DFT results

## intermetallic Pt4Zn6LiAu in I4/mmm
r²SCAN results
remark: without LO-TO splitting
highest Γ-point phonon frequency: 345 cm-1